Computed values

## MeSO3H adsorbed on amorphous Si3N4 with 4.3 NH2 and 4.3 NH per nm², coverage 0.86 per nm², intact
r2SCAN+rVV10 results
remark: one small patch, and a learned potential made the glass; the surface is metastable, as it has a lower form; at best metastable, as a reacted form is lower in r2SCAN+rVV10
net Bader charge on the adsorbate: -0.05 e
vacuum level shift on adsorption: 0.02 eV

## B2H6 adsorption complex on hydroxylated m-HfO2(-111) (2.3 terminal OH/nm², 2.3 bridging OH/nm², 2.3 H2O/nm²), coverage 0.76 per nm², intact
r2SCAN+rVV10 results
net Bader charge on the adsorbate: 0.00 e
vacuum level shift on adsorption: -0.08 eV

## CH3C(CH)O/Ir(111)
rev-vdW-DF2 results
net Bader charge on the adsorbate: -0.35 e
work function change on adsorption (one adsorbate per 1.03 nm²): -0.95 eV
highest harmonic wavenumber of the adsorbate: 3061 cm-1

## F-precovered Rh(111) (13.9 F per nm²) with adsorbed HF, 1.01 nm² cell
rev-vdW-DF2 results
remark: an adsorbed state may be short-lived
net Bader charge on the adsorbate: 0.02 e
work function change on adsorption: -0.28 eV
highest harmonic wavenumber of the adsorbate: 3130 cm-1

## trimethyl(pyrrolidino)silane adsorbed on α-cristobalite SiO2(101) with 4.9 single silanols per nm², coverage 0.61 per nm², intact
r2SCAN+rVV10 results
net Bader charge on the adsorbate: 0.13 e
vacuum level shift on adsorption: -0.56 eV

## Co(C2H4)Cl adsorbed on Al/Co-terminated CoAl(110)
rev-vdW-DF2 results
net Bader charge on the adsorbate: -1.60 e
work function change on adsorption (one adsorbate per 0.91 nm²): -0.39 eV
highest harmonic wavenumber of the adsorbate: 2991 cm-1

## Mo(CH2CHCH2)2/Mo(110)
rev-vdW-DF2 results
net Bader charge on the adsorbate: -1.95 e
work function change on adsorption (one adsorbate per 1.12 nm²): -1.03 eV
highest harmonic wavenumber of the adsorbate: 2898 cm-1

## c-[C(CH2CH3)(Si)CHCHCHCH] adsorbed on NiSi2(111) with Si termination
rev-vdW-DF2 results
net Bader charge on the adsorbate: -0.94 e
work function change on adsorption (one adsorbate per 1.15 nm²): -0.50 eV
highest harmonic wavenumber of the adsorbate: 3090 cm-1

## CH3N(CH)CH2 on the Al/Ir-terminated (110) surface of IrAl
rev-vdW-DF2 results
net Bader charge on the adsorbate: -0.12 e
work function change on adsorption (one adsorbate per 1.02 nm²): -1.20 eV
highest harmonic wavenumber of the adsorbate: 3047 cm-1

## SiH3Cl* on Si-terminated C54-TiSi2(111) precovered with 8.8 Si*/nm², 1.36 nm² cell
rev-vdW-DF2 results
net Bader charge on the adsorbate: -0.04 e
work function change on adsorption: -0.15 eV
highest harmonic wavenumber of the adsorbate: 2193 cm-1

## Si-terminated PtSi(011) slab (axes b < a < c) carrying adsorbed SiH3SiH2SiH2
rev-vdW-DF2 results
net Bader charge on the adsorbate: 0.14 e
work function change on adsorption (one adsorbate per 1.58 nm²): -0.15 eV
highest harmonic wavenumber of the adsorbate: 2151 cm-1

## tBuCOOH adsorbed on amorphous Al2O3 with 7.2 OH per nm², coverage 0.90 per nm², intact
r2SCAN+rVV10 results
remark: one small patch, and a learned potential made the glass; the surface is metastable, as it has a lower form
net Bader charge on the adsorbate: -0.05 e
vacuum level shift on adsorption: -0.62 eV